## NiRh₂Pd₂ in P3̄m1, no. 164
DFT (r2SCAN) results
magnetic moment at the Ni site: 1.12 μ_B
magnetic moment at the Rh site: 0.88 μ_B
magnetic moment at the Pd site: 0.34 μ_B

## BaNiIO₆ in P312, no. 149
DFT (r2SCAN) results
magnetic moment at the Ni site: 0.86 μ_B

## CrSAt in Pmmn
r2SCAN+rVV10 results
magnetic moment at the Cr site: 2.81 μ_B
magnetic moment at the S site: -0.10 μ_B
magnetic moment at the At site: -0.05 μ_B

## cubic inverse perovskite Ba₃SnN
r2SCAN+rVV10 results
magnetic moment at the Sn site: 0.24 μ_B
magnetic moment at the N site: 0.33 μ_B

## CuNiCr4Se8 in F-43m
DFT (r2SCAN) results
magnetic moment at the Cu site: -0.14 μ_B
magnetic moment at the Ni site: -1.22 μ_B
magnetic moment at the Cr site: 2.84 μ_B

## Co₅Si in P4/mmm, no. 123
DFT (r2SCAN) results
magnetic moment at the Si site: -0.04 μ_B

## FeCo₄Zn in Cmmm, no. 65
DFT (r2SCAN) results
magnetic moment at the Fe site: 2.98 μ_B
magnetic moment at the Zn site: -0.07 μ_B

## CuMnSnTe₃ in P2₁/m, no. 11
r2SCAN+rVV10 results
magnetic moment at the Mn site: 4.22 μ_B
magnetic moment at the Sn site: 0.05 μ_B

## CaEuV₂O₆ in Pmn2₁, no. 31
r2SCAN+U results
magnetic moment at the Eu site: 6.32 μ_B

## Rb₂CoMnCl₆ in R3̄m, no. 166
r2SCAN+U results
magnetic moment at the Co site: -2.65 μ_B
magnetic moment at the Mn site: 4.46 μ_B

## ZnNiCoF₆ in P3̄1c, no. 163
r2SCAN+U results
magnetic moment at the Ni site: -1.76 μ_B
magnetic moment at the Co site: 2.64 μ_B

## MoZn₂Al in P4/mmm, no. 123
DFT (r2SCAN) results
magnetic moment at the Mo site: 0.37 μ_B